SevenNet-l3i5 (machine-learned potential) run on TiIrO4 [I-4m2] finished: minimum optical phonon frequency ω_min at the Γ point (imaginary modes negative) = 61.98 cm-1
PBE+D3(BJ) run on ordered InSe0.5S0.5 [R3m] finished: minimum optical phonon frequency ω_min at the Γ point (imaginary modes negative) = 41.69 cm-1
PET-OMAD-S (machine-learned potential) run on MgAgN [Pnma] finished: minimum optical phonon frequency ω_min at the Γ point (imaginary modes negative) = 65.05 cm-1
MACE-MPA-0 (machine-learned potential) run on Ga3PAsSb [P3m1] finished: minimum optical phonon frequency ω_min at the Γ point (imaginary modes negative) = 45.38 cm-1
DFT (PBE) run on PdNi [P-6m2] finished: minimum optical phonon frequency ω_min at the Γ point (imaginary modes negative) = 115.2 cm-1
DFT (LDA) run on Co2AlPb2 [P-3m1] finished: minimum optical phonon frequency ω_min at the Γ point (imaginary modes negative) = 65.08 cm-1
r2SCAN+D3(BJ) run on ZnSiN2 [P3m1] finished: minimum optical phonon frequency ω_min at the Γ point (imaginary modes negative) = 172.7 cm-1
DFT (PBEsol) run on In2CS [R3m] finished: minimum optical phonon frequency ω_min at the Γ point (imaginary modes negative) = 65.92 cm-1
MACE-MPA-0 (machine-learned potential) run on ordered AlP0.2As0.8 [R3m] finished: minimum optical phonon frequency ω_min at the Γ point (imaginary modes negative) = 54.21 cm-1
EAM (force field) run on TaWMo2 [Cmm2] finished: minimum optical phonon frequency ω_min at the Γ point (imaginary modes negative) = 82.52 cm-1
PET-OMat-S (machine-learned potential) run on Hg4ZnSeTe4 [R3m] finished: minimum optical phonon frequency ω_min at the Γ point (imaginary modes negative) = 18.53 cm-1
MEAM (force field) run on Pd2Ni5 [C2/m] finished: minimum optical phonon frequency ω_min at the Γ point (imaginary modes negative) = 127.2 cm-1
PET-OMat-S (machine-learned potential) run on HfWN2 [P-6m2] finished: minimum optical phonon frequency ω_min at the Γ point (imaginary modes negative) = 126.7 cm-1
DFT (PBE) run on PtBi2 [I4/mmm] finished: minimum optical phonon frequency ω_min at the Γ point (imaginary modes negative) = 32.02 cm-1
EAM (force field) run on FeNi2 [I4/mmm] finished: minimum optical phonon frequency ω_min at the Γ point (imaginary modes negative) = 247.6 cm-1
MACE-MPA-0 (machine-learned potential) run on InGaNAs [P3m1] finished: minimum optical phonon frequency ω_min at the Γ point (imaginary modes negative) = 69.97 cm-1